Simulation summary

- 4H-silicon carbide, nickel atom occupying a silicon lattice site, 4H polytype, charge +1, spin 1/2, on the hexagonal site of Si, about Cs symmetry, nucleus: C with 4 Si at 1.88 to 1.89 Å, 4.74 Å from the atom with the most spin, mean of 2 alike: HSE06 hybrid DFT isotropic HFCC for ¹³C 7.39 MHz, anisotropic ¹³C HFC A_aniso (A∥ = A_iso + 2A_aniso) 1.82 MHz, spin density integrated over the atom's Voronoi cell 0.015 electrons, spin-up minus spin-down s occupation in the atom's PAW sphere 0.001 electrons, atomic p spin population ρp (PAW sphere) 0.009 electrons
- C in Fd-3m, F on C's site, charge 0, spin 3/2, about C3v symmetry, nucleus: C with 4 C at 1.47 to 1.55 Å, 1.47 Å from the atom with the most spin, mean of 3 alike: HSE06 hybrid DFT (remark: a state with opposed spins is lower; not HSE06's ground state) isotropic HFCC for ¹³C -10.8 MHz, anisotropic ¹³C HFC A_aniso (A∥ = A_iso + 2A_aniso) 0.51 MHz, spin density integrated over the atom's Voronoi cell -0.002 electrons, spin-up minus spin-down s occupation in the atom's PAW sphere -0.005 electrons, atomic p spin population ρp (PAW sphere) -0.020 electrons
- low quartz (silica), carbon atom occupying an oxygen lattice site next to interstitial copper, charge 0, spin 1/2, about C1 symmetry, nucleus: C with 2 Si at 1.76 Å and 1 Cu at 1.82 Å, part of the defect and with the most spin: PBEsol on HSE06 geometries isotropic HFCC for ¹³C 53.8 MHz, anisotropic ¹³C HFC A_aniso (A∥ = A_iso + 2A_aniso) 53.6 MHz, spin density integrated over the atom's Voronoi cell 0.641 electrons
- β-silicon nitride in P6₃/m, carbon atom occupying a silicon lattice site next to an oxygen atom occupying a nitrogen lattice site, charge 0, spin 1/2, on the N site with 3 Si at a mean 1.73 Å, about Cs symmetry, nucleus: C with 3 N at 1.44 to 1.46 Å, part of the defect and with the most spin: r2SCAN on HSE06 geometries (remark: in a test radical the isotropic part was over 25% off the all-electron value) isotropic HFCC for ¹³C 257 MHz, anisotropic ¹³C HFC A_aniso (A∥ = A_iso + 2A_aniso) 77.8 MHz
- disilicon dinitride oxide in Cmc2₁, carbon atom occupying a nitrogen lattice site next to a vacant oxygen site, charge 0, spin 1/2, about C1 symmetry, nucleus: C with 3 Si at 1.81 to 1.84 Å, part of the defect and with the most spin: HSE06 hybrid DFT isotropic HFCC for ¹³C 57.1 MHz, anisotropic ¹³C HFC A_aniso (A∥ = A_iso + 2A_aniso) 65.6 MHz, spin density integrated over the atom's Voronoi cell 0.782 electrons, spin-up minus spin-down s occupation in the atom's PAW sphere 0.021 electrons, atomic p spin population ρp (PAW sphere) 0.366 electrons
- diamond cubic silicon, substitutional tin dopant next to interstitial carbon, charge +1, spin 1/2, about Cs symmetry, nucleus: C with 3 Si at 1.78 to 1.83 Å, part of the defect and with the most spin: r2SCAN on HSE06 geometries (remark: sensitive to the k-mesh; rough, as it's sensitive to the k-mesh; in a test radical the isotropic part was over 25% off the all-electron value) isotropic HFCC for ¹³C 94.7 MHz, anisotropic ¹³C HFC A_aniso (A∥ = A_iso + 2A_aniso) 47.9 MHz
- corundum (alumina), interstitial carbon, charge +1, spin 1/2, about C1 symmetry, nucleus: C with 2 O at 1.37 to 1.45 Å and 1 Al at 1.86 Å, part of the defect and with the most spin: r2SCAN on HSE06 geometries (remark: this charge is never the stable one; in a test radical the isotropic part was over 25% off the all-electron value) isotropic HFCC for ¹³C 220 MHz, anisotropic ¹³C HFC A_aniso (A∥ = A_iso + 2A_aniso) 91.2 MHz
- wurtzite AlN in P63mc, C on Al's site, charge +2, spin 1/2, about Cs symmetry, nucleus: C with 3 N at 1.41 Å, part of the defect, 2.76 Å from the atom with the most spin: PBEsol on HSE06 geometries isotropic HFCC for ¹³C 2.54 MHz, anisotropic ¹³C HFC A_aniso (A∥ = A_iso + 2A_aniso) 0.66 MHz, spin density integrated over the atom's Voronoi cell 0.006 electrons
- boron nitride in F4̄3m, carbon atom occupying a boron lattice site, charge 0, spin 1/2, about C3v symmetry, nucleus: C with 3 N at 1.46 Å, part of the defect and with the most spin: HSE06 hybrid DFT (remark: this charge is never the stable one) isotropic HFCC for ¹³C 207 MHz, anisotropic ¹³C HFC A_aniso (A∥ = A_iso + 2A_aniso) 71.4 MHz, spin density integrated over the atom's Voronoi cell 0.553 electrons, spin-up minus spin-down s occupation in the atom's PAW sphere 0.040 electrons, atomic p spin population ρp (PAW sphere) 0.373 electrons